## rhombohedral F1 H4 K5 (space group R-3m, no. 166), +3.6% shear strain between [0001] and [11-20]
SevenNet-0 (machine-learned potential) results
lowest q = 0 optical phonon frequency ν_opt (minus sign if imaginary): 44.47 cm-1